- amorphous-SiO₂/mostly crystalline HfO₂ interface with an oxide layer of Eu and U in a 75:25 ratio: r2SCAN (remark: a learned potential made the glass) Vt shift -0.337 V, Δt (thickness added to the stack) 3.074 Å, formation energy per cation from the crystalline oxide -0.092 eV
- CoGa(110) on MgF₂(110): r2SCAN+rVV10 d_min (film–substrate) 2.21 Å, interface dipole barrier 0.24 eV
- Zr₅Te₄(100) on MgSc₂S₄(110): r2SCAN+rVV10 (remark: this method failed a lab check: work of separation) work of interfacial separation 0.57 J/m2
- Fe₃Ni/a-Al₂O₃: r2SCAN with HSE06 band edges (remark: a learned potential made the glass; doubtful) EF − Ev at the interface 3.969 eV
- WN(101̄2) on Cu₃Sn(001): r2SCAN+rVV10 work of interfacial separation 3.27 J/m2, d_min (film–substrate) 2.47 Å, contact potential difference -0.19 eV
- crystalline MoZn/a-Al₂O₃, with 2 interfacial O atoms per nm²: r2SCAN (remark: a learned potential made the glass; this method failed its lab check) EWF 4.338 eV
- Rh(111) bonded to LiGaO₂(010): r2SCAN+rVV10 with HSE06 band edges Ec − EF at the interface 1.90 eV
- Pm-3n V3Sn(110) on P-4m2 InGaP2(100) [zincblende (110)]: r2SCAN+rVV10 (remark: this method failed a lab check: work of separation) work of interfacial separation 4.02 J/m2
- Pb(001) bonded to diamond-structured C(111): r2SCAN+rVV10 (remark: this method failed its lab check) work of separation (WoS) 0.44 J/m2, work of adhesion (limited to the metal's work of cohesion) 0.44 J/m2, equilibrium wetting angle θeq 94 degrees [observed: Pb on C (graphite): work of adhesion 0.075 J/m² (liquid metal, contact angle)]
- V3Pt on AlAs(001): r2SCAN interface energy 1.13 J/m2
- PdTe₂(0001) on YPd₃(100): r2SCAN+rVV10 work of interfacial separation 2.10 J/m2, d_min (film–substrate) 2.53 Å, contact potential difference 0.08 eV
- Al(001) bonded to AlN(101̄0): r2SCAN+rVV10 with HSE06 band edges Ec − EF at the interface 2.46 eV [observed: Al on AlN: Schottky barrier for electrons 1.76 eV (film)]